Simulation summary

H<sub>3</sub>O⁺-assisted hydrolysis of Ti(OH)<sub>3</sub>–OTi(OH)<sub>3</sub> (a cluster mimicking TiO<sub>2</sub>) at the Ti–O bond in water, microsolvated by 3 additional H2O, c(etchant) = 1 mol/L, bond hydrolysis by ωB97M-V/C-PCM//B3LYP-D4 (remark: this method missed its lab check; includes the metal's uptake of water; the metal may hold too few waters; forms with a further bridge, which can be much lower, were left out) → complexation free energy at 25 °C (reactant complex minus separated reactants) -29.3 kJ mol⁻¹, free energy barrier to Ti–O bond breaking measured from the isolated reactants at 25 °C 19.6 kJ mol⁻¹, Gibbs energy ΔG of the post-reactive complex relative to the reactants at infinite separation (25 °C) -7.4 kJ mol⁻¹
polar orthorhombic (Pca21) HfO2 with Sc on 6.25% of the cation sites and compensating vacancies on 1.56% of the O sites, (001) film at -2% biaxial strain, one quasi-random Hf30Sc2O63 cell, uniform polarization reversal with the polar and spacer layers swapping roles by r2SCAN+rVV10 → cell volume per cation at the saddle point 32.18 Å^3, calculated bandgap energy (at the transition state) 4.51 eV
hexagonal AlCV<sub>2</sub> (space group #194), B at a vacancy trap on the Al sublattice, B coordinated by 6 V and 6 Al, vacancy formation energy included, B from B<sub>2</sub>H<sub>6</sub> releasing H<sub>2</sub>, removed Al referenced to elemental Al by PBEsol on rescaled r2SCAN geometries (remark: not checked against measurements) → E<sub>sol</sub> (no ZPE) 2.15 eV, solution energy including r2SCAN zero-point energy 1.75 eV
F-43m GaP with [Mg_Ga] = 1.5×10²¹ cm⁻³ (6.25% of Ga sites), regularly spaced neutral dopants, constrained to the pristine r2SCAN cell, no SO coupling by r2SCAN (remark: not checked against measurements) → change in VBM energy due to doping, with the host atom cores as reference 0.098 eV, VBM spectral weight 96 %, projection of the VBM state onto Mg 0.8 %, ΔE<sub>C</sub> on doping (host-core aligned) 0.110 eV, unfolded spectral weight of the conduction band minimum 96 %, Mg character at the bottom of the conduction band 0.7 %
InP, Hg<sub>In</sub> center, charge -1, atom: P with 3 In at 2.53 Å and 1 Hg at 2.54 Å, 2.5 Å from the defect by HSE06 ΔSCF on r2SCAN geometries (remark: such values missed their lab check, which had only other elements; one k-point can split like atoms by about 0.3 eV) → binding-energy shift of the P 2p photoemission peak from its position in the defect-free material -0.46 eV
amorphous In-Ga mixed oxide with a molar In-to-Ga ratio of 1:5, Ga atom (bonded to 4 O at 1.82 to 1.85 Å), pristine, quenched model 8 by r2SCAN with semicore states (remark: such values missed their lab check; a learned potential made the glass) → ⁷¹Ga quadrupolar coupling constant C_Q -11.4 MHz
amorphous phase of In-Ga-Zn-O with 3:2:1 cation stoichiometry, In atom (bonded to 5 O; 3.84 Å from the defect) at an O vacancy holding one H (charge +1; as H on metal; the missing O was bonded to 1 In, 2 Ga and 1 Zn; nearest metals Ga at 1.8 Å, In at 2.0 Å, Ga at 2.6 Å, Zn at 3.1 Å and Ga at 3.2 Å) by LAK on r2SCAN geometries (remark: such values missed their lab check, which had only other elements; a learned potential made the glass) → ¹¹⁵In quadrupolar coupling constant C_Q -225 MHz
HfO<sub>4</sub>Zr (space group #7), W<sub>Hf</sub>–Si<sub>Hf</sub>, ordered alloy, lowest-energy configuration for each charge state by DD-r2SCAN (remark: not checked against measurements) → double donor level (+1/+2) above E<sub>v</sub> 3.59 eV, pressure coefficient of the (+2/+1) transition level relative to the valence band maximum 13 meV/GPa, pressure coefficient of the energy separation from the (+2/+1) level up to the CBM 1 meV/GPa
wurtzite AlN (space group P63mc), Ni on Al's site, charge -2, spin 1/2, about Cs symmetry, nucleus: N with 3 Al at 1.81 to 1.83 Å and 1 Ni at 2.07 Å, 2.07 Å from the atom with the most spin, mean of 2 alike by DD-PBE0 on HSE06 geometries (remark: the sign means little, as η is near 1) → e²Qq/h (¹⁴N) 0.43 MHz
oxidation reaction between H<sub>2</sub>O<sub>2</sub>(aq) and the germanium-silicon bond of Ge(OSiH<sub>3</sub>)<sub>2</sub>(SiH<sub>3</sub>)-SiH<sub>3</sub> (cluster representation of SiGe with its native oxide on top), 3 extra explicit H2O, [etchant] = 1 M, multistep oxidation pathway by ωB97M-V/C-PCM//B3LYP-D4 (remark: this method missed its lab check; in ωB97M-V/SMD it lies below a neighboring minimum, so is no barrier from that side) → G(TS1) − ΣG(isolated reactants) at 25 °C (Si–O bond formation and 2 H transfers) 77.9 kJ mol⁻¹
(101) surface of α-cristobalite SiO<sub>2</sub> with 4.9 Q³ silanols/nm², band of the Si-O stretch of OH bonded to Hf and Si (one mode per cell) at the reacting site after the step O-HfCl3* + NH3 → O-HfCl2(NH2)* + HCl (earlier: HfCl4 binds at O-H and loses Cl as HCl), 1.6 nm² per periodic cell by PBEsol (remark: not checked against measurements; another conformer than in r2SCAN+rVV10; the product may have lower forms) → out-of-plane IR intensity per cell 49 km/mol
rhombohedral Bi<sub>2</sub>Se<sub>3</sub>, N<sub>Se</sub> center, 6c site, 3 Bi neighbors, mean distance 2.85 Å, chemical potentials giving the lowest formation energy: Δμ(N) = -1.03 eV, Δμ(Se) = -0.73 eV (elemental references) by r2SCAN+rVV10 with HSE06 band edges (remark: not checked against measurements) → formation energy E<sub>f</sub> of the defect with charge +5 for a Fermi level at the top of the valence band 3.82 eV, formation energy E<sub>f</sub> of the defect with charge -1 for a Fermi level at the top of the valence band 3.56 eV, ΔH<sub>f</sub> (E<sub>F</sub> = E<sub>VBM</sub> + E<sub>g</sub>/2) 3.16 eV